Calculated properties

Calculations on HfNiGe2 (No. 31) (+3% biaxial strain in the (100) plane) with PBEsol+SOC yield a theoretical E_gap of 0.00 eV. Calculations on Al4BiAs2 (P1) with PET-OMat-S (machine-learned potential) yield a min. optical phonon freq. at Γ (imag. as negative) of 29.84 cm-1. Calculations on K2HgSiSe4 (I-42m) (on the lattice of K2HgGeSe4) with PBEsol yield a single-crystal elastic constant C13 of 8.68 GPa, a single-crystal elastic constant C33 of 70.81 GPa, a single-crystal elastic constant C44 of 6.66 GPa, an isotropic Poisson ratio (VRH) of 0.295, a polycrystalline longitudinal sound velocity of 2.772 km s⁻¹ and a v_t (polycrystal) of 1.496 km s⁻¹. Calculations on NaLiSnF6 (No. 149) with r2SCAN yield an atomic volume of 11.9 A^3/atom. With CAM-B3LYP, we obtain for KHgN3O6 (No. 146) a theoretical lowest direct band-gap energy E_dir of 7.184 eV. Calculations on alpha-tungsten trioxide (No. 130) (-0.75% uniaxial strain along [001]) with PBEsol (remark: doubtful: the reference from which the result counts may be unsound) yield a ⟨ε_⊥⟩ of -1.015 %. With r2SCAN+D3(BJ), we obtain for C6H2F4O2 (No. 14) (remark: doubtful) an atomic volume of 10.4 A^3/atom. Calculations on HfTi2O6 (No. 12) with PBEsol yield an atomic volume of 11.3 A^3/atom. Calculations on CoNiSn2 (No. 11) with r2SCAN yield a DOS near E_F (about ±0.2 eV) of 0.586 states/eV per atom. With TASK, we obtain for TiNbZrS3Se3 (No. 146) a DOS near E_F (about ±0.2 eV) of 0.463 states/eV per atom. With rev-vdW-DF2, we obtain for Ti2SnMoS8 (No. 25) a formation enthalpy of -0.87 eV per atom. Calculations on Cd2BiPO6 (No. 36) with PBEsol (remark: doubtful: two programs disagree under PBEsol) yield a harmonic mean of the directional hole effective masses of 2.694 m₀. Calculations on Lu3O4I (No. 123) with PET-MAD-S 1.6 (machine-learned potential) yield a min. optical phonon freq. at Γ (imag. as negative) of 34.80 cm-1. Calculations on Pt3AgCu4 (No. 10) with PBEsol yield a length of lattice vector a of 5.415 Å, a lattice constant b of 2.730 Å, a length of lattice vector c of 7.338 Å, a density ρ of 14.50 g cm⁻³, a mean nearest-neighbor separation of 2.600 Å and an angle β between the conventional lattice vectors a and c of 90.39 degrees. With r2SCAN+D4, we obtain for AgBC4P4 (No. 215) a median photon energy hν for optical transitions of 4.839 eV. With HSE06, we obtain for AlTeS (P21/c) (+3% shear strain between [010] and [001]) a theoretical E_gap of 0.00 eV.